Calculated properties

ordered Sc0.75Ga0.25N in Cmmm was studied in r2SCAN, where its volume equals 11.0 Å³/atom. Within LDA, HfAsBi in P4/nmm is found to have a volume of 22.6 Å³/atom. Within SevenNet-0 (machine-learned potential), CsErS2 in R-3m is found to have a volume of 29.0 Å³/atom. CaNiAg in Imma was studied in MACE-MPA-0 (machine-learned potential), where its volume equals 19.0 Å³/atom. Cu3Zn in Pmm2 was studied in MS-PBEl, where its volume equals 11.9 Å³/atom. Within MACE-MPA-0 (machine-learned potential), Nb11Os in Immm is found to have a volume of 17.7 Å³/atom. Zn7S2Se2Te3 in R3m was studied in PET-OMat-S+D3(BJ) (machine-learned potential), where its volume equals 24.0 Å³/atom. Within rVV10, ordered In0.5Ga0.5Te in P3m1 (-2.4% biaxial strain in the (0001) plane) is found to have a volume of 33.3 Å³/atom.